tetragonal CsCuF3 (I4/mcm), (100)-oriented surface, 12.9-Å-thick slab; r²SCAN; mean distance to the nearest neighbour: 2.082 Å; distance between the film's outermost nuclei: 11.90 Å; shortest distance between two atoms: 1.802 Å
Sc3Pt2Zn9 (C2/m), neutral Sc vacancy (next to 4 Pt and 12 Zn), 28-atom cell, from the pure elements; HSE06 (remark: doubtful: it includes the strain energy of another functional's geometry); defect formation energy: 2.3 eV
C15 TiCo2 (Fd-3m), scandium-on-cobalt substitution (Sc_Co), on 1 of 16 sublattice sites; HSE06; density of states within about 0.4 eV of the Fermi level: 0.869 states/eV per atom
hexagonal Ca2Pd3Sb (P6_3/mmc); r²SCAN; lattice constant a: 5.640 Å; lattice constant c: 8.747 Å; density: 7.184 g/cm³; mean distance to the nearest neighbour: 2.884 Å; shortest distance between two atoms: 2.742 Å